Calculated properties

Q: What does r²SCAN-D4//ωB97X-D3(BJ) give for the gas-phase dissociation SnCl2(NH2)2 → SnCl(NH2)2 + Cl (remark: not checked against measurements)?
A: The bond dissociation energy at 0 K is 3.64 eV.

Q: What does PBE0-D3(BJ)//ωB97X-D3(BJ) give for the dissociation of gaseous CF3COF into CF3 and FCO (parent molecule: trifluoroacetyl fluoride) (remark: not checked against measurements)?
A: The bond dissociation energy at 0 K is 3.69 eV.